DFT results

With r²SCAN, we obtain for LaIr₃Ga₂ (space group No. 65) a density ρ of 13.33 g/cm³, a ΔE vs. competing phases of 199 meV/atom, an E_coh of 5.71 eV atom⁻¹ and a D(EF) of 0.55 per eV per atom.

With r2SCAN+rVV10, we obtain for RbLiBe₂F₆ (space group No. 1) a density ρ of 3.02 g/cm³, a ΔE vs. competing phases of 18 meV/atom and an E_coh of 4.96 eV atom⁻¹.

With r²SCAN, we obtain for In2Bi (space group Imma) a density ρ of 8.10 g/cm³, a ΔE vs. competing phases of 104 meV/atom, an E_coh of 2.31 eV atom⁻¹ and a D(EF) of 0.38 per eV per atom.

Calculations on TiSe₃ (titanium triselenide) (space group No. 59) with r2SCAN+rVV10 yield a density ρ of 5.38 g/cm³, a ΔE vs. competing phases of 16 meV/atom and an E_coh of 4.22 eV atom⁻¹.

With r2SCAN+rVV10, we obtain for CaAgCl₃ (space group No. 161) a density ρ of 3.35 g/cm³, a ΔE vs. competing phases of 25 meV/atom and an E_coh of 3.79 eV atom⁻¹.

Calculations on CaZn2Al2 (space group I4/mmm) with GGA-PBEsol yield a density ρ of 3.99 g/cm³ and a D(EF) of 0.36 per eV per atom.

With r²SCAN, we obtain for Pd₃CdPb₂ (space group No. 191) a density ρ of 10.85 g/cm³, a ΔE vs. competing phases of 67 meV/atom, an E_coh of 3.45 eV atom⁻¹ and a D(EF) of 0.68 per eV per atom.

With r²SCAN, we obtain for layered perovskite NaLaTiO₄ a density ρ of 4.91 g/cm³, a ΔE vs. competing phases of 2 meV/atom and an E_coh of 6.25 eV atom⁻¹.

Calculations on KAgTe (space group No. 194) with r2SCAN+rVV10 yield a density ρ of 4.95 g/cm³, a ΔE vs. competing phases of -32 meV/atom and an E_coh of 2.94 eV atom⁻¹.

With r2SCAN+rVV10, we obtain for BPH4 (space group Amm2) a density ρ of 1.27 g/cm³ and an E_coh of 3.37 eV atom⁻¹.

With r2SCAN+rVV10, we obtain for Tl2HfCl6 (space group R-3) a density ρ of 5.47 g/cm³, a ΔE vs. competing phases of -92 meV/atom and an E_coh of 3.98 eV atom⁻¹. In the lab, Tl2HfCl6 (Fm-3m) shows a density of 5.25 g/cm³.

Calculations on Bi8Te3 (space group R-3m) with rev-vdW-DF2 yield a density ρ of 8.79 g/cm³, a ΔE vs. competing phases of 15 meV/atom and a D(EF) of 0.05 per eV per atom.

With r2SCAN+rVV10, we obtain for NaBi₅S₈ (space group No. 12) a density ρ of 6.16 g/cm³, a ΔE vs. competing phases of 10 meV/atom and an E_coh of 3.32 eV atom⁻¹.

Calculations on MgSiF6 (space group R-3) with r²SCAN yield a density ρ of 3.08 g/cm³, a ΔE vs. competing phases of -60 meV/atom and an E_coh of 5.07 eV atom⁻¹.

With r²SCAN, we obtain for CaPtSi (space group I41md) a density ρ of 7.02 g/cm³, an E_coh of 5.19 eV atom⁻¹ and a D(EF) of 0.404 per eV per atom.

Calculations on Na₂CuAu₃ (space group No. 166) with r²SCAN yield a density ρ of 10.33 g/cm³, a ΔE vs. competing phases of 0 meV/atom and a D(EF) of 0.24 per eV per atom.